r2SCAN+U run on FeSi2O5(OH) in No. 5 finished: E_f = -2.44 eV per atom
r2SCAN+rVV10 run on thulium sesquitelluride in No. 70 finished: E_f = -1.64 eV per atom
DD-r2SCANH run on KH2PO4 in I-42d finished: lowest direct band-to-band transition energy minus band gap in DD-r2SCANH = 0.00 eV
r2SCAN+U run on Ca4FeO5 in No. 12 finished: density = 3.77 g/cc, formation energy with respect to competing phases = 35 meV/atom
r²SCAN run on K3NaOs2O9 in No. 194 (remark: the magnetic order is undecided) finished: maximum on-site magnetic moment = 0.37 Bohr magnetons, magnetisation μ_0M = 0.11 T, modulus of the electron spin polarization P(E_F) = 100 %
DD-RSH-CAM with spin-orbit coupling run on K2MgCdBr6 in No. 11 finished: calculated DD-RSH-CAM minimum direct gap minus fundamental gap = 0.00 eV
HSE06+D3 run on Cs2Hg3Ge2 in No. 199 finished: calculated minimum vertical gap between the valence and conduction bands = 0.59 eV, density = 6.59 g/cc
r²SCAN run on Be9Al2As8 in No. 81 finished: magnetic moment per atom = 0.00 μB/atom